Simulation summary

At the r²SCAN+rVV10 level, thorium diantimonide (100) (P4/nmm) (6.5 Å film) shows a work function Φ of 4.16 eV.

According to PBE, the point defect Pb_Ag (11-fold site) in Ag2CuSn (P21/m) (under -1.2% of biaxial strain in the (001) plane (on the ordered crystal's own axes), 12.5% Pb) has a cell length a of 4.900 Å, a lattice parameter b of 4.604 Å, a c-axis length of 6.742 Å, an avg. dopant–NN distance (11 neighbors) of 3.110 Å and a volumetric strain based on volume per atom of 6.571 %.